polar orthorhombic (Pca21) HfO2 with Ce on 6.25% of the cation sites, (001) film at 0% biaxial strain, one quasi-random Hf30Ce2O64 cell; r2SCAN+rVV10; mean BEC of Ce: 5.46 e; mean BEC of Hf: 5.24 e; mean BEC of O: -2.63 e
polar orthorhombic (Pca21) ZrO2 with Ce on 6.25% of the cation sites, (111) film at -2% biaxial strain, one quasi-random Zr30Ce2O64 cell; r2SCAN+rVV10; mean BEC of Ce: 5.57 e; mean BEC of Zr: 5.41 e; mean BEC of O: -2.71 e